Calculated properties

hemimorphite (Zn4Si2O7(OH)2·H2O) / r²SCAN / nearest neighbours (H–O): 0.97 Å / nearest neighbours (Si–O): 1.62 Å / nearest neighbours (Zn–O): 1.94 Å
Cr1 V2 W3 (Cmmm, #65) / r²SCAN / nearest neighbours (W–Cr): 2.62 Å / nearest neighbours (V–W): 2.63 Å
Br6 Cs1 Ge1 Y1 (P312, #149) / r2SCAN+rVV10 / nearest neighbours (Y–Br): 2.79 Å / nearest neighbours (Ge–Br): 2.80 Å / nearest neighbours (Cs–Br): 3.56 Å
P2 Rh1 Sr1 Ti1 (I-4m2, #119) / r²SCAN / nearest neighbours (Rh–P): 2.42 Å / nearest neighbours (Ti–P): 2.42 Å / nearest neighbours (Sr–P): 3.27 Å